First-principles data

With AM05, we obtain for GeO2 (Pa-3) a bulk modulus K of 256 GPa. Experiment gives GeO2 (amorphous) a bulk modulus of 24 GPa (adiabatic).
With r2SCAN, we obtain for Be2Hg3SSe4 (No. 160) a formation energy from the elements of -0.4 eV/atom.
Calculations on RbGeO (No. 139) with MVS yield a DOS near E_F (about ±0.2 eV) of 0.166 states/eV per atom.
Calculations on Ti2AlC MAX phase (-2% [1-100] uniaxial strain) with r2SCAN yield a DOS near E_F (about ±0.2 eV) of 0.332 states/eV per atom, a strain-induced change in total energy of 5.446 meV/atom and a σ (uniaxial, tension positive) of -6.364 GPa.